First-principles data

PBE gives Y$_2$FeSi$_3$ (yttrium iron silicide) in #194 a volume of 19 Å³ per atom.